Computed values

When LiZn2GaO4 in Pc is calculated with r2SCAN, the computed electronic band gap is 2.49 eV.